Simulation summary

Calculations on the As<sub>Ga</sub>-V<sub>Ga</sub> complex in gallium arsenide (charge -2, spin 1/2, about Cs symmetry, nucleus: As with 3 Ga at 2.47 to 2.51 Å and 1 As at 2.54 Å, 4.19 Å from the atom with the most spin, mean of 2 alike) with PBEsol on HSE06 geometries (remark: the isotropic part lacks core polarization; in a test radical the isotropic part was over 25% off the all-electron value) yield an isotropic ⁷⁵As hyperfine coupling a of 148 MHz and an axial ⁷⁵As hyperfine coupling b (A∥ = a + 2b) of 38.2 MHz.